[SOGGA] tetragonal Ta3B2 in P4/mbm, #127: ΔE_f = -0.75 eV/atom
[PET-OMAD-S+D3(BJ) (machine-learned potential)] triclinic Sb2Te2SeS in P-1, #2: ΔE_f = -0.17 eV/atom
[DFT (LDA)] orthorhombic TiIn in Pmma, #51 (remark: doubtful: it includes the strain energy of another functional's geometry): ΔE_f = -0.17 eV/atom
[PET-OMat-S (machine-learned potential)] rhombohedral In2Ga2TiN5 in R3m, #160: ΔE_f = -0.39 eV/atom
[WC] LiLuSi2O6 in R-3: ΔE_f = -2.88 eV/atom
[r2SCAN-L] monoclinic ZrTiSe6 in Pm, #6 (remark: doubtful: it includes the strain energy of another functional's geometry): ΔE_f = -1.02 eV/atom
[rSCAN] monoclinic Li2LaBiSeS3 in Pm, #6 (remark: doubtful: it includes the strain energy of another functional's geometry): ΔE_f = -1.45 eV/atom
[DFT-PBEsol] tetragonal CsKNa2Te2 in P4mm, #99: ΔE_f = -0.99 eV/atom
[PET-OMat-S (machine-learned potential)] tetragonal Nb4Cr in I4/m, #87: ΔE_f = 0.08 eV/atom
[r2SCAN+rVV10] monoclinic KRbLaYTe2S2 in P2/m, #10: ΔE_f = -1.92 eV/atom
[DFT-PBEsol] orthorhombic In3AlSbAs3 in Pmm2, #25: ΔE_f = -0.19 eV/atom
[DFT-PBEsol] Na2HOCl in P21/m: ΔE_f = -1.56 eV/atom
[DFT (r2SCAN)] orthorhombic In2Al2As3Bi in Pmm2, #25: ΔE_f = -0.35 eV/atom
[DFT-PBEsol] monoclinic YAlTe2 in Pm, #6: ΔE_f = -0.97 eV/atom
[DFT (LDA)] monoclinic Ca2Mg4Te3S3 in C2/m, #12: ΔE_f = -1.39 eV/atom
[PET-MAD-S 1.6 (machine-learned potential)] rock-salt LaN in Fm-3m: ΔE_f = -1.65 eV/atom [experimental value: formation enthalpy = -71.5 kcal/mol (298 K)]
[PET-OMAD-S (machine-learned potential)] In2B4N3P3 in C222: ΔE_f = -0.12 eV/atom
[DFT (LDA)] tetragonal WMoPt2 in P4/mmm, #123: ΔE_f = -0.26 eV/atom
[SCAN] rhombohedral Ag2SrCdCl6 in R3, #146 (remark: doubtful: it includes the strain energy of another functional's geometry): ΔE_f = -1.48 eV/atom
[DFT (r2SCAN)] monoclinic YGaCu2Te4 in P2/m, #10: ΔE_f = -0.55 eV/atom
[vdW-DF3-opt1] tetragonal LaAuIn5 in P4/mmm, #123: ΔE_f = -0.38 eV/atom
[BEEF-vdW] rhombohedral BaAu3Si in R3m, #160: ΔE_f = -0.56 eV/atom
[DFT-PBEsol] AgNbO3 in P4mm: ΔE_f = -1.85 eV/atom
[r2SCAN+D3(BJ)] tetragonal Pt4NbV3 in I4/mmm, #139: ΔE_f = -0.63 eV/atom
[PET-MAD-S 1.6 (machine-learned potential)] tetragonal CaMgZn2Al in I-4m2, #119: ΔE_f = -0.27 eV/atom
[DFT (LDA)] tetragonal AgGaSi5 in P4/mmm, #123 (remark: doubtful: it includes the strain energy of another functional's geometry): ΔE_f = 0.45 eV/atom
[r2SCAN+SOC] orthorhombic TiAuZnSi in Pmmm, #47: ΔE_f = -0.36 eV/atom
[DFT (r2SCAN)] ZrTiZn in I4mm: ΔE_f = -0.17 eV/atom
[rMS-RPBEl] Ca2VO4 in I4/mmm: ΔE_f = -2.65 eV/atom
[DFT-PBEsol] orthorhombic NbPt2 in Immm, #71: ΔE_f = -0.74 eV/atom
[PET-MAD-S 1.6 (machine-learned potential)] Ca2GeP2 in Cmc21: ΔE_f = -0.94 eV/atom
[DFT-PBEsol] monoclinic SiCO2Cl in C2/m, #12: ΔE_f = -1.02 eV/atom